{"formula": "a Ge dangling bond (backed by two Ge and one O) with added Cl near the interface of Al2O3 on Ge(001)", "case": "0.2 Å into the Ge from interface 2, the lower (001) face of Ge against Al2O3", "xc": "r2SCAN meta-GGA", "remark": "one site in one model; the site was built around H, so may be tight; a lower structure may be missing; not checked against measurements", "dissociation energy for release of a free Cl atom, defect charge q = 0 in both initial and final states [eV]": 2.05, "dissociation energy for release of a free Cl atom, defect charge q = -1 in both initial and final states [eV]": 1.41, "Cl binding energy with respect to the isolated atom, Fermi energy at the valence-band edge of Ge (positive if binding is favourable) [eV]": 1.99, "binding energy E_b with respect to a free Cl atom (E_F at Ge mid-gap, E_b > 0 if bound) [eV]": 1.86, "binding energy referenced to a single Cl atom in vacuum (n-type limit with E_F at the Ge CBM, positive for exothermic binding) [eV]": 1.73}